Ge5Si9 in No. 1, neutral Si monovacancy (VSi) (site 6 of 9), simulation box of 28 atoms
functional: DFT-PBEsol
calculated occupied-unoccupied gap: 0.000 eV

SnC in P63mc, B substituting for C (site 2 of 3), 1 in 24
functional: revPBE
calculated occupied-unoccupied gap: 0.000 eV

Pb2SnSe3 in P2/m, neutral Se vacancy (site 4 of 4), 24-atom cell
functional: HSEsol
calculated occupied-unoccupied gap: 0.000 eV

ordered In1.5Ga0.5S3 in No. 146, Ge-for-In substitution (GeIn) (site 3 of 3), 1 of 9 replaced
functional: DFT-PBEsol
remark: doubtful: the moment doesn't fit the electron count, so bands are partly filled on this k-mesh
calculated occupied-unoccupied gap: 0.000 eV

Ge2Si5 in No. 44, neutral interstitial Cu (Cu_i), simulation box of 28 atoms
functional: SCAN
calculated occupied-unoccupied gap: 0.000 eV

Al6SbAs5 in No. 157, neutral antisite Al on the As sublattice (AlAs) (site 1 of 2), simulation box of 36 atoms
functional: DFT-HSE06
calculated occupied-unoccupied gap: 0.361 eV
largest single-site spin moment (m_max): 0.164 μB

In2Ga2Se3Te in No. 156, Cl-for-Se substitution (ClSe) (site 2 of 3), x_Cl = 16.7%
functional: DFT-r2SCAN
calculated occupied-unoccupied gap: 0.000 eV

Sb6SeTe8 in Cm, As substituting for Te (site 5 of 5), 4.17% As
functional: PBE+D3(BJ)
calculated occupied-unoccupied gap: 0.000 eV

ordered Ge0.4Si0.6 in No. 12, Co-for-Si substitution (CoSi) (site 2 of 3), x_Co = 16.7%
functional: optB86b-vdW
calculated occupied-unoccupied gap: 0.000 eV

InGa2Se3 in No. 156, neutral Ga monovacancy (VGa) (site 1 of 4), simulation box of 36 atoms
functional: PBE+D3(BJ)
calculated occupied-unoccupied gap: 0.000 eV

HfSnO4 in No. 65, N-for-O substitution (NO) (next to 2 Hf and 1 Sn), 6.25% N doping, -0.8% biaxial strain in the (010) plane ({110} in the parent tetragonal cell)
functional: HSE06@PBE
calculated occupied-unoccupied gap: 2.646 eV
total spin moment ms of the cell: 1 μB
largest single-site spin moment (m_max): 0.270 μB

Cd8S4Se3Te in No. 6, Cl-for-Se substitution (ClSe) (site 1 of 3), 1 of 6 replaced
functional: DFT-PBEsol
calculated occupied-unoccupied gap: 0.000 eV